Crystal  Symmetry  Theory  Result
La$_{3}$GaI$_{4}$  Immm  rev-vdW-DF2  density 5.39 g/cm3; signed distance to the hull of all other phases (positive above) 84 meV per atom; total density of states (TDOS) at E$_{F}$ 0.30 per eV per atom
rubidium phosphide  P6$_{3}$/mmc  r2SCAN  density 2.94 g/cm3; signed distance to the hull of all other phases (positive above) 1 meV per atom; cohesive energy per atom 1.69 eV atom⁻¹
MgNi$_{2}$Ga  Fm-3m  r2SCAN  density 7.01 g/cm3; cohesive energy per atom 3.77 eV atom⁻¹; total density of states (TDOS) at E$_{F}$ 0.56 per eV per atom
strontium monochloride  Fm-3m  PBE  density 3.49 g/cm3; signed distance to the hull of all other phases (positive above) 338 meV per atom; cohesive energy per atom 3.09 eV atom⁻¹; total density of states (TDOS) at E$_{F}$ 0.70 per eV per atom
Ba$_{2}$HgWO$_{6}$  I4/m  r2SCAN  density 8.32 g/cm3; cohesive energy per atom 5.36 eV atom⁻¹
La$_{2}$Rh$_{2}$CdH$_{5}$  P4/mbm  r²SCAN+D4  density 7.33 g/cm3; signed distance to the hull of all other phases (positive above) 114 meV per atom; total density of states (TDOS) at E$_{F}$ 0.29 per eV per atom
Zn$_{2}$Ni$_{3}$TeO$_{8}$  R-3m  r²SCAN+U  density 6.10 g/cm3; signed distance to the hull of all other phases (positive above) -14 meV per atom
NiB2O4  C2/c  r²SCAN+rVV10  density 4.52 g/cm3; signed distance to the hull of all other phases (positive above) -12 meV per atom; cohesive energy per atom 6.35 eV atom⁻¹